DFT results

Q: What does r2SCAN+rVV10 give for a bilayer of GaSe-type GaInS2 (S-Ga-In-S from the bottom) on HfSe2 with its upper layer shifted 7/12 of the cell's long diagonal from AbC CbbC stacking (sites lettered bottom to top, anions in capitals, strained to a common lattice, AbC AccA at 1/3) (remark: not checked against measurements)?
A: The energy relative to AbC AccA stacking is 16.43 meV per unit cell, the vdW gap d_vdW (atomic plane to atomic plane) is 3.245 angstrom and the electrostatic potential step Δφ across the slab (vacuum above minus below) is -398.0 mV.

Q: What does rev-vdW-DF2 give for a bilayer of GaSe-type Ga2SSe (S-Ga-Ga-Se from the bottom) on ZrS2 in AbC CbbC stacking (sites lettered from the bottom, anions in capitals, strained to a common lattice) (remark: not checked against measurements; sensitive to the choice of valence shells)?
A: The energy relative to AbC AccA stacking is 68.60 meV per unit cell and the vdW gap d_vdW (atomic plane to atomic plane) is 3.581 angstrom.